[hybrid DFT (HSE06)] CaCuPt3Sr [#160]: density of states within about 0.4 eV of the Fermi energy = 0.377 states/eV per atom, alloy formation enthalpy from the R-3m parent compounds Ca2Pt3Cu and Sr2Pt3Cu = 8.610 meV/atom
[HSE06+BSE] Cl2Sr2Te [#164]: refractive index n at 589 nm with electron-hole interaction = 2.252
[DFT (r2SCAN)] ordered Mg0.4Cd0.4Hg0.2Te [#160], external pressure of 4.5 GPa: theoretical E_g = 1.17 eV
[r²SCAN+D3(BJ)] I6KLaNa2 [#146], ε_biax = +1.5% in the (0001) plane (remark: without LO-TO splitting): highest optical phonon frequency at Γ = 150 1/cm